Task: estimate the PBE result for NiCu in Cmmm (remark: doubtful: it includes the strain energy of another functional's geometry).
Answer: relative total energy (P4/mmm phase taken as zero) 15.43 meV per atom

Task: estimate the PBEsol result for Ba2ZrTiO6 in P4mm (remark: doubtful: it includes the strain energy of another functional's geometry).
Answer: relative total energy (P4/mmm phase taken as zero) -10.04 meV per atom

Q: What does PBE give for Sr$_{2}$HfTiO$_{6}$ in P4mm, tetragonal?
A: The relative total energy (P4/mmm phase taken as zero) is -0.18 meV per atom.

Task: estimate the r2SCAN result for NaBiS$_{2}$ in R-3m, rhombohedral (remark: doubtful: it includes the strain energy of another functional's geometry).
Answer: relative total energy (P4/mmm phase taken as zero) -94.58 meV per atom